With PBEsol, we obtain for rock-salt PbS a polycrystalline P-wave velocity of 3.660 km/s, a transverse elastic wave velocity in the polycrystal of 2.074 km/s and a Debye temperature from elastic constants of 229.0 K. In the lab, it shows a longitudinal speed of sound of 3.75 km/s (298 K), a transverse speed of sound of 1910 m/s (NaCl type) and a Debye temperature of 225 K (cubic NaCl, calorimetric, 3-D Debye fit to heat capacity, 50 K to room temperature).